When an In atom (neighbours O at 2.03, 2.05, 2.22, 2.26, 2.27 and 2.60 Å; nearest metal Zn at 3.13 Å; 4.59 Å from the defect) at an O vacancy holding one H (charge 0; as H on metal; the missing O was bonded to 2 In and 1 Ga; nearest metals In at 1.7 Å, In at 2.1 Å, Ga at 2.9 Å, Zn at 3.0 Å and Ga at 3.1 Å) in low-density amorphous InGaZnO4 (5.53 g/cm³) is calculated with r²SCAN (remark: not checked against measurements; a learned potential made the glass; it may ionize in a larger cell; this method's Ga and In couplings were 30 to 70% too small in two measured radicals; the isotropic part lacks core polarization; this form is never the stable one in HSE06), the isotropic ¹¹⁵In HFCC is 89.4 MHz, the smallest-magnitude principal value of the ¹¹⁵In hyperfine tensor is 88.7 MHz, the principal hyperfine parameter Aii of ¹¹⁵In (second largest in magnitude) is 89.1 MHz and the principal ¹¹⁵In hyperfine coupling constant of greatest magnitude is 90.5 MHz.